Relaxed structures from a DFT study of F2 adsorbed on bare Cu(100)

They can include metastable forms and reference structures, such as a clean host or a free molecule. Learned potentials proposed many of the starting structures, and made any amorphous part.

A slab (Cu64F2), relaxed in r2SCAN+rVV10 with the first 32 atoms held:
66
Lattice="10.07 0 0 0 10.07 0 0 0 22" pbc="T T F"
Cu 1.259 1.259 5
Cu 3.776 1.259 5
Cu 6.294 1.259 5
Cu 8.811 1.259 5
Cu 1.259 3.776 5
Cu 3.776 3.776 5
Cu 6.294 3.776 5
Cu 8.811 3.776 5
Cu 1.259 6.294 5
Cu 3.776 6.294 5
Cu 6.294 6.294 5
Cu 8.811 6.294 5
Cu 1.259 8.811 5
Cu 3.776 8.811 5
Cu 6.294 8.811 5
Cu 8.811 8.811 5
Cu 0 0 6.78
Cu 2.518 0 6.78
Cu 5.035 0 6.78
Cu 7.553 0 6.78
Cu 0 2.518 6.78
Cu 2.518 2.518 6.78
Cu 5.035 2.518 6.78
Cu 7.553 2.518 6.78
Cu 0 5.035 6.78
Cu 2.518 5.035 6.78
Cu 5.035 5.035 6.78
Cu 7.553 5.035 6.78
Cu 0 7.553 6.78
Cu 2.518 7.553 6.78
Cu 5.035 7.553 6.78
Cu 7.553 7.553 6.78
Cu 6.294 1.259 8.546
Cu 1.259 1.259 8.573
Cu 3.769 1.259 8.561
Cu 8.819 1.259 8.561
Cu 1.259 3.762 8.56
Cu 3.791 3.787 8.582
Cu 6.294 3.81 8.609
Cu 8.797 3.787 8.582
Cu 1.259 6.294 8.561
Cu 3.792 6.294 8.577
Cu 6.294 6.294 8.611
Cu 8.796 6.294 8.577
Cu 1.259 8.826 8.56
Cu 3.791 8.801 8.582
Cu 6.294 8.778 8.609
Cu 8.797 8.801 8.582
Cu 2.52 0.004 10.306
Cu 5.039 0.028 10.296
Cu 7.549 0.028 10.296
Cu 10.068 0.004 10.306
Cu 2.52 2.514 10.306
Cu 5.039 2.49 10.296
Cu 7.549 2.49 10.296
Cu 10.068 2.514 10.306
Cu 0.037 5.021 10.288
Cu 2.481 5.021 10.288
Cu 0.037 7.567 10.288
Cu 2.481 7.567 10.288
Cu 5.003 4.955 10.401
Cu 7.585 4.955 10.401
Cu 5.003 7.633 10.401
Cu 7.585 7.633 10.401
F 4.787 6.294 11.779
F 7.797 6.294 11.779

A slab (Cu64F2), relaxed in r2SCAN+rVV10 with the first 32 atoms held:
66
Lattice="10.07 0 0 0 10.07 0 0 0 22" pbc="T T F"
Cu 1.259 1.259 5
Cu 3.776 1.259 5
Cu 6.294 1.259 5
Cu 8.811 1.259 5
Cu 1.259 3.776 5
Cu 3.776 3.776 5
Cu 6.294 3.776 5
Cu 8.811 3.776 5
Cu 1.259 6.294 5
Cu 3.776 6.294 5
Cu 6.294 6.294 5
Cu 8.811 6.294 5
Cu 1.259 8.811 5
Cu 3.776 8.811 5
Cu 6.294 8.811 5
Cu 8.811 8.811 5
Cu 0 0 6.78
Cu 2.518 0 6.78
Cu 5.035 0 6.78
Cu 7.553 0 6.78
Cu 0 2.518 6.78
Cu 2.518 2.518 6.78
Cu 5.035 2.518 6.78
Cu 7.553 2.518 6.78
Cu 0 5.035 6.78
Cu 2.518 5.035 6.78
Cu 5.035 5.035 6.78
Cu 7.553 5.035 6.78
Cu 0 7.553 6.78
Cu 2.518 7.553 6.78
Cu 5.035 7.553 6.78
Cu 7.553 7.553 6.78
Cu 8.812 6.294 8.546
Cu 1.244 1.259 8.56
Cu 3.776 1.259 8.562
Cu 6.309 1.259 8.56
Cu 8.812 1.259 8.573
Cu 1.27 3.791 8.582
Cu 3.776 3.793 8.578
Cu 6.283 3.791 8.582
Cu 8.812 3.769 8.561
Cu 1.292 6.294 8.609
Cu 3.776 6.294 8.612
Cu 6.261 6.294 8.609
Cu 1.269 8.797 8.582
Cu 3.776 8.796 8.577
Cu 6.284 8.797 8.582
Cu 8.811 8.819 8.561
Cu 2.503 0.038 10.288
Cu 5.05 0.038 10.288
Cu 2.503 2.481 10.287
Cu 5.05 2.481 10.287
Cu 7.556 2.52 10.306
Cu 10.067 2.52 10.307
Cu 7.581 5.039 10.296
Cu 10.042 5.039 10.296
Cu 7.581 7.549 10.296
Cu 10.042 7.549 10.296
Cu 7.556 10.068 10.306
Cu 10.066 10.068 10.306
Cu 2.437 5.003 10.401
Cu 5.116 5.003 10.401
Cu 2.437 7.585 10.4
Cu 5.116 7.585 10.4
F 3.777 4.804 11.781
F 3.776 7.816 11.777

A slab (Cu64F2), relaxed in r2SCAN+rVV10 with the first 32 atoms held:
66
Lattice="10.07 0 0 0 10.07 0 0 0 22" pbc="T T F"
Cu 1.259 1.259 5
Cu 3.776 1.259 5
Cu 6.294 1.259 5
Cu 8.811 1.259 5
Cu 1.259 3.776 5
Cu 3.776 3.776 5
Cu 6.294 3.776 5
Cu 8.811 3.776 5
Cu 1.259 6.294 5
Cu 3.776 6.294 5
Cu 6.294 6.294 5
Cu 8.811 6.294 5
Cu 1.259 8.811 5
Cu 3.776 8.811 5
Cu 6.294 8.811 5
Cu 8.811 8.811 5
Cu 0 0 6.78
Cu 2.518 0 6.78
Cu 5.035 0 6.78
Cu 7.553 0 6.78
Cu 0 2.518 6.78
Cu 2.518 2.518 6.78
Cu 5.035 2.518 6.78
Cu 7.553 2.518 6.78
Cu 0 5.035 6.78
Cu 2.518 5.035 6.78
Cu 5.035 5.035 6.78
Cu 7.553 5.035 6.78
Cu 0 7.553 6.78
Cu 2.518 7.553 6.78
Cu 5.035 7.553 6.78
Cu 7.553 7.553 6.78
Cu 1.251 1.254 8.556
Cu 3.784 1.264 8.556
Cu 6.301 1.26 8.568
Cu 8.805 1.258 8.568
Cu 1.276 3.796 8.581
Cu 3.783 3.793 8.587
Cu 6.277 3.788 8.593
Cu 8.806 3.768 8.554
Cu 1.275 6.297 8.604
Cu 3.76 6.291 8.604
Cu 6.276 6.276 8.575
Cu 8.83 6.312 8.575
Cu 1.253 8.795 8.587
Cu 3.759 8.792 8.581
Cu 6.3 8.82 8.554
Cu 8.828 8.8 8.593
Cu 2.53 0.038 10.286
Cu 10.062 0.039 10.297
Cu 0 2.52 10.299
Cu 2.506 2.48 10.286
Cu 5.044 2.48 10.298
Cu 7.557 2.521 10.31
Cu 7.577 5.039 10.294
Cu 10.036 4.996 10.287
Cu 7.528 7.549 10.294
Cu 5.07 7.592 10.287
Cu 5.036 10.068 10.299
Cu 7.549 10.068 10.309
Cu 2.455 4.98 10.397
Cu 5.117 5.037 10.408
Cu 2.58 7.608 10.397
Cu 9.988 7.551 10.408
F 3.774 5.145 11.804
F 1.261 7.452 11.805

A slab (Cu64F2), relaxed in r2SCAN+rVV10 with the first 32 atoms held:
66
Lattice="10.07 0 0 0 10.07 0 0 0 22" pbc="T T F"
Cu 1.259 1.259 5
Cu 3.776 1.259 5
Cu 6.294 1.259 5
Cu 8.811 1.259 5
Cu 1.259 3.776 5
Cu 3.776 3.776 5
Cu 6.294 3.776 5
Cu 8.811 3.776 5
Cu 1.259 6.294 5
Cu 3.776 6.294 5
Cu 6.294 6.294 5
Cu 8.811 6.294 5
Cu 1.259 8.811 5
Cu 3.776 8.811 5
Cu 6.294 8.811 5
Cu 8.811 8.811 5
Cu 0 0 6.78
Cu 2.518 0 6.78
Cu 5.035 0 6.78
Cu 7.553 0 6.78
Cu 0 2.518 6.78
Cu 2.518 2.518 6.78
Cu 5.035 2.518 6.78
Cu 7.553 2.518 6.78
Cu 0 5.035 6.78
Cu 2.518 5.035 6.78
Cu 5.035 5.035 6.78
Cu 7.553 5.035 6.78
Cu 0 7.553 6.78
Cu 2.518 7.553 6.78
Cu 5.035 7.553 6.78
Cu 7.553 7.553 6.78
Cu 6.297 1.259 8.547
Cu 1.255 1.259 8.572
Cu 3.77 1.259 8.559
Cu 8.82 1.259 8.564
Cu 1.264 3.769 8.569
Cu 3.783 3.787 8.58
Cu 6.292 3.806 8.604
Cu 8.796 3.788 8.585
Cu 1.27 6.294 8.57
Cu 3.788 6.294 8.554
Cu 6.292 6.294 8.602
Cu 8.796 6.294 8.585
Cu 1.264 8.819 8.568
Cu 3.783 8.801 8.58
Cu 6.292 8.782 8.604
Cu 8.796 8.8 8.585
Cu 2.519 0.009 10.305
Cu 5.04 0.026 10.294
Cu 7.551 0.027 10.3
Cu 10.067 0.001 10.311
Cu 2.519 2.509 10.305
Cu 5.04 2.491 10.294
Cu 7.551 2.491 10.3
Cu 10.067 2.517 10.311
Cu 0.033 5.026 10.289
Cu 2.485 5.014 10.314
Cu 0.033 7.562 10.289
Cu 2.485 7.574 10.314
Cu 5.026 4.964 10.374
Cu 7.589 4.957 10.402
Cu 5.026 7.624 10.374
Cu 7.589 7.631 10.402
F 4.209 6.294 11.625
F 7.399 6.294 11.792

A slab (Cu64F2), relaxed in rev-vdW-DF2 with the first 32 atoms held:
66
Lattice="10.204 0 0 0 10.204 0 0 0 22.2926" pbc="T T F"
Cu 1.276 1.276 5.067
Cu 3.826 1.276 5.067
Cu 6.378 1.276 5.067
Cu 8.928 1.276 5.067
Cu 1.276 3.826 5.067
Cu 3.826 3.826 5.067
Cu 6.378 3.826 5.067
Cu 8.928 3.826 5.067
Cu 1.276 6.378 5.067
Cu 3.826 6.378 5.067
Cu 6.378 6.378 5.067
Cu 8.928 6.378 5.067
Cu 1.276 8.928 5.067
Cu 3.826 8.928 5.067
Cu 6.378 8.928 5.067
Cu 8.928 8.928 5.067
Cu 0 0 6.87
Cu 2.551 0 6.87
Cu 5.102 0 6.87
Cu 7.653 0 6.87
Cu 0 2.551 6.87
Cu 2.551 2.551 6.87
Cu 5.102 2.551 6.87
Cu 7.653 2.551 6.87
Cu 0 5.102 6.87
Cu 2.551 5.102 6.87
Cu 5.102 5.102 6.87
Cu 7.653 5.102 6.87
Cu 0 7.653 6.87
Cu 2.551 7.653 6.87
Cu 5.102 7.653 6.87
Cu 7.653 7.653 6.87
Cu 1.276 1.276 8.685
Cu 3.819 1.276 8.672
Cu 6.378 1.276 8.657
Cu 8.937 1.276 8.672
Cu 1.276 3.811 8.671
Cu 3.841 3.837 8.693
Cu 8.914 3.837 8.693
Cu 6.378 3.861 8.722
Cu 1.276 6.378 8.671
Cu 3.843 6.378 8.688
Cu 6.378 6.378 8.725
Cu 8.912 6.378 8.688
Cu 1.276 8.944 8.671
Cu 3.841 8.918 8.693
Cu 6.378 8.894 8.722
Cu 8.914 8.918 8.693
Cu 2.554 0.004 10.442
Cu 5.106 0.029 10.432
Cu 7.65 0.029 10.432
Cu 10.202 0.004 10.442
Cu 2.554 2.548 10.442
Cu 5.106 2.523 10.432
Cu 7.65 2.523 10.432
Cu 10.202 2.548 10.442
Cu 0.038 5.088 10.42
Cu 2.513 5.088 10.42
Cu 0.038 7.668 10.42
Cu 2.513 7.668 10.42
Cu 5.068 5.019 10.535
Cu 7.687 5.019 10.535
Cu 5.068 7.736 10.535
Cu 7.687 7.736 10.535
F 4.849 6.378 11.928
F 7.903 6.378 11.929

A slab (Cu64F2), relaxed in vdW-DF2 with the first 32 atoms held:
66
Lattice="10.6168 0 0 0 10.6168 0 0 0 23.1946" pbc="T T F"
Cu 1.327 1.327 5.271
Cu 3.981 1.327 5.271
Cu 6.636 1.327 5.271
Cu 9.289 1.327 5.271
Cu 1.327 3.981 5.271
Cu 3.981 3.981 5.271
Cu 6.636 3.981 5.271
Cu 9.289 3.981 5.271
Cu 1.327 6.636 5.271
Cu 3.981 6.636 5.271
Cu 6.636 6.636 5.271
Cu 9.289 6.636 5.271
Cu 1.327 9.289 5.271
Cu 3.981 9.289 5.271
Cu 6.636 9.289 5.271
Cu 9.289 9.289 5.271
Cu 0 0 7.148
Cu 2.655 0 7.148
Cu 5.308 0 7.148
Cu 7.963 0 7.148
Cu 0 2.655 7.148
Cu 2.655 2.655 7.148
Cu 5.308 2.655 7.148
Cu 7.963 2.655 7.148
Cu 0 5.308 7.148
Cu 2.655 5.308 7.148
Cu 5.308 5.308 7.148
Cu 7.963 5.308 7.148
Cu 0 7.963 7.148
Cu 2.655 7.963 7.148
Cu 5.308 7.963 7.148
Cu 7.963 7.963 7.148
Cu 1.327 1.327 9.033
Cu 3.97 1.327 9.012
Cu 6.636 1.327 8.992
Cu 9.302 1.327 9.012
Cu 1.327 3.957 9.008
Cu 4.004 3.995 9.044
Cu 9.267 3.995 9.044
Cu 1.327 6.636 9.01
Cu 4.006 6.636 9.037
Cu 9.265 6.636 9.038
Cu 1.327 9.314 9.008
Cu 4.004 9.277 9.044
Cu 9.267 9.277 9.044
Cu 6.636 4.03 9.088
Cu 6.636 6.636 9.083
Cu 6.636 9.242 9.088
Cu 5.311 0.043 10.841
Cu 7.96 0.043 10.841
Cu 5.311 2.612 10.841
Cu 7.96 2.612 10.841
Cu 0.05 5.287 10.814
Cu 2.605 5.287 10.814
Cu 0.05 7.985 10.814
Cu 2.605 7.985 10.814
Cu -0.001 0.005 10.851
Cu 2.655 0.005 10.851
Cu -0.001 2.649 10.851
Cu 2.655 2.649 10.851
Cu 5.26 5.165 10.98
Cu 8.011 5.165 10.98
Cu 5.26 8.107 10.98
Cu 8.011 8.107 10.98
F 5.072 6.636 12.319
F 8.196 6.636 12.319

A slab (Cu64F2), relaxed in RPBE with the first 32 atoms held:
66
Lattice="10.3882 0 0 0 10.3882 0 0 0 22.6952" pbc="T T F"
Cu 1.299 1.299 5.158
Cu 3.895 1.299 5.158
Cu 6.493 1.299 5.158
Cu 9.089 1.299 5.158
Cu 1.299 3.895 5.158
Cu 3.895 3.895 5.158
Cu 6.493 3.895 5.158
Cu 9.089 3.895 5.158
Cu 1.299 6.493 5.158
Cu 3.895 6.493 5.158
Cu 6.493 6.493 5.158
Cu 9.089 6.493 5.158
Cu 1.299 9.089 5.158
Cu 3.895 9.089 5.158
Cu 6.493 9.089 5.158
Cu 9.089 9.089 5.158
Cu 0 0 6.994
Cu 2.598 0 6.994
Cu 5.194 0 6.994
Cu 7.792 0 6.994
Cu 0 2.598 6.994
Cu 2.598 2.598 6.994
Cu 5.194 2.598 6.994
Cu 7.792 2.598 6.994
Cu 0 5.194 6.994
Cu 2.598 5.194 6.994
Cu 5.194 5.194 6.994
Cu 7.792 5.194 6.994
Cu 0 7.792 6.994
Cu 2.598 7.792 6.994
Cu 5.194 7.792 6.994
Cu 7.792 7.792 6.994
Cu 1.299 1.299 8.838
Cu 3.888 1.299 8.826
Cu 6.493 1.299 8.812
Cu 9.097 1.299 8.826
Cu 1.299 3.878 8.821
Cu 3.915 3.908 8.85
Cu 9.071 3.908 8.85
Cu 1.299 6.493 8.82
Cu 3.913 6.493 8.838
Cu 9.073 6.493 8.838
Cu 1.299 9.108 8.821
Cu 3.915 9.078 8.85
Cu 9.071 9.078 8.85
Cu 6.493 3.938 8.886
Cu 6.493 6.493 8.879
Cu 6.493 9.047 8.886
Cu 2.599 0.004 10.617
Cu 5.198 0.028 10.607
Cu 7.788 0.028 10.607
Cu 10.386 0.004 10.617
Cu 2.599 2.593 10.617
Cu 5.198 2.57 10.607
Cu 7.788 2.57 10.607
Cu 10.386 2.593 10.617
Cu 0.043 5.177 10.587
Cu 2.555 5.177 10.587
Cu 0.043 7.808 10.587
Cu 2.555 7.808 10.587
Cu 5.153 5.118 10.725
Cu 7.832 5.118 10.725
Cu 5.153 7.868 10.725
Cu 7.832 7.868 10.725
F 4.911 6.493 12.15
F 8.071 6.493 12.15
